First-principles data

When a N_i center in Ta2AlC in #194 (at 1 bar N2, assuming no compound formation) is calculated with r2SCAN+rVV10 on rescaled r2SCAN geometries (remark: not checked against measurements; beyond the dilute limit, so only a formal value), the log₁₀ solubility of N (N/host atomic ratio) at 100 °C is 18.2, the log₁₀ solubility of N (N/host atomic ratio) at 400 °C is 7.7 and the log₁₀ solubility of N (N/host atomic ratio) at 800 °C is 3.0.

We ran RPBE on rescaled r2SCAN geometries on interstitial N in Mo2C in Pbcn (N takes a site of C and pushes that atom out, under 1 bar of N2, if no compound forms) (remark: not checked against measurements; the lowest interstitial has a host atom off its site, which may take a high barrier to reach; in the undisturbed crystal it would dissolve less, bind to vacancies more strongly and perhaps move faster) and found that its log₁₀ solubility of N (N/host atomic ratio) at 100 °C is -19.6, its log₁₀ solubility of N (N/host atomic ratio) at 400 °C is -12.9 and its log₁₀ solubility of N (N/host atomic ratio) at 800 °C is -9.7.